Formula; Space group; System; Method; Remark; Result; expt.
Sr2OIBr; Ima2, No. 46; -0.75% (100) biaxial strain; GGA-PBEsol; -; "strain energy per atom 0.563 meV/atom; average in-plane stress (tensile positive) -0.429 GPa"; -
CaSr2O3; P-3m1, No. 164; -0.5% (0001) biaxial strain; PET-OMat-S (machine-learned potential); without LO-TO splitting; highest-frequency Γ mode without LO–TO splitting 454 cm⁻¹; -
Pt4MoHf; Pmmm, No. 47; -; PET-MAD-S 1.6 (machine-learned potential); -; volume per atom 16.0 A^3/atom; -
Ga2AgCaSi; Imm2, No. 44; -; HSE12+SOC; -; electronic DOS in a window of about ±0.2 eV centered on the Fermi energy 0.165 states/eV per atom; -
Ga3AlTe6; P1, No. 1; -; evGW0@r2SCAN; -; theoretical VBM–CBM gap 1.21 eV; -
K2SrSiS3Se; P1, No. 1; -; TASK; -; conduction-band effective mass 0.74 mₑ; -
Hg2OS; Cm, No. 8; -; SCAN; doubtful: it includes the strain energy of another functional's geometry; heat of formation -0.17 eV atom⁻¹; -
NbGaO4; Pnc2, No. 30; -; TASK; doubtful; conduction-band effective mass 2.76 mₑ; -
Ag3As; Pm-3m, No. 221; -; r²SCAN; -; volume per atom 30.3 A^3/atom; -
Sc3AsS2; C2/m, No. 12; -; HSE; -; theoretical VBM–CBM gap 0.00 eV; -
ScTl2InCl6; R3; +1.5% uniaxial strain along [1-100]; GGA-PBEsol; -; volume per atom 30.4 A^3/atom; -
BaAl2Po4; I422; -; r²SCAN; -; "lattice parameter a 8.859 Å; c 6.904 Å; calculated density 6.296 g/cm^3; average nearest-neighbor distance 2.878 Å; average distance from Al to its 4 nearest neighbors 2.738 Å"; -
KHI2; I4/mcm, No. 140; -; rSCAN; -; heat of formation -0.97 eV atom⁻¹; -
VTa5; P4/mmm, No. 123; -; WC; -; electronic DOS in a window of about ±0.2 eV centered on the Fermi energy 1.477 states/eV per atom; -
NbTa6; R-3, No. 148; -; HSE; without LO-TO splitting; highest-frequency Γ mode without LO–TO splitting 161 cm⁻¹; -
V2W2Si3Ge; Pm, No. 6; -; r²SCAN; -; electronic DOS in a window of about ±0.2 eV centered on the Fermi energy 0.560 states/eV per atom; -
RbHS; R3m, No. 160; P = 3 GPa; DD-r2SCANH; -; theoretical VBM–CBM gap 6.16 eV; -
Ga2NbMg; P4/mmm, No. 123; cell parameters taken from MgZrGa2; PET-OMAD-S (machine-learned potential); without LO-TO splitting; highest-frequency Γ mode without LO–TO splitting 273 cm⁻¹; -
AuAgTe2; P3m1, No. 156; -; optB88-vdW; -; "electronic DOS in a window of about ±0.2 eV centered on the Fermi energy 0.787 states/eV per atom; mean magnitude of the group velocity on the Fermi surface 4.902 10⁵ m/s"; -
AlNiSc2; P4/mmm, No. 123; -; vdW-DF2; without LO-TO splitting; highest-frequency Γ mode without LO–TO splitting 261 cm⁻¹; -
In2GaAs3; P3m1; -; HSE; -; volume per atom 26.6 A^3/atom; -
Ga3Y6Ca2Si; I4mm, No. 107; -; GGA-PBEsol; -; heat of formation -0.38 eV atom⁻¹; -
CsMg2Zn2As3; Pmmm; -; PET-OMAD-S+D3(BJ) (machine-learned potential); -; "G_Hill 24.51 GPa; E_Hill 60.50 GPa; ν_H 0.234; v_L (polycrystal) 3.796 km/s; transverse elastic wave velocity in the polycrystal 2.236 km/s; Debye characteristic temperature from elastic data 260.4 K"; -
SrPtZn; P4/nmm; -; GGA-PBEsol; -; "lowest ω_opt(Γ) (< 0 if imaginary) 66.79 cm⁻¹; phonon contribution to the basal-plane electrical resistivity at 300 K 10.73 micro-ohm cm; phonon-limited resistivity along the c axis at 300 K 46.44 micro-ohm cm; electron-phonon coupling constant λ 0.132; electron mean free path (EMFP) at 300 K 20.20 nm"; -
wolframite-type MoMgO4; -; -; SCAN+rVV10; -; conduction-band effective mass 1.77 mₑ; -
HgSe; Pnma; -2.25% biaxial strain in the (100) plane; r2SCAN+rVV10; -; theoretical lowest direct band-gap energy E_dir 0.294 eV; unstrained HgSe (F-43m): band gap 0.0 eV (zero-gap material)
RhCsFrF5; Pmmm, No. 47; -; r²SCAN; -; average distance from Cs to its 10 nearest neighbors 3.136 Å; -
Zn5Ag; P-62m, No. 189; -; HSE; -; volume per atom 15.2 A^3/atom; -
In3Al2P2As3; R3m; -; DFT-LDA; doubtful: the gap is so narrow that the bands may be inverted; directionally averaged hole effective mass (harmonic mean) 0.089 mₑ; -
D019 InNi3; -; (11-20) in-plane biaxial strain of +4.5%, no out-of-plane cell relaxation; GGA-PBEsol; -; "electronic DOS in a window of about ±0.2 eV centered on the Fermi energy 1.165 states/eV per atom; spin polarization near E_F -47.42 %; maximum local spin moment 0.229 μB; strain energy per atom 55.87 meV/atom; average in-plane stress (tensile positive) 14.10 GPa"; -
Al2PtRu; P4/mmm, No. 123; -; GGA-PBEsol; -; "second-order elastic constant C13 154.1 GPa; second-order elastic constant C33 328.3 GPa; second-order elastic constant C44 121.7 GPa; ν_H 0.272; v_L (polycrystal) 5.909 km/s; transverse elastic wave velocity in the polycrystal 3.309 km/s"; -
SnIn2AgAu2; P-4m2, No. 115; -0.75% (001) biaxial strain; r²SCAN; -; out-of-plane strain ε_⊥ for the (001) orientation 1.252 %; -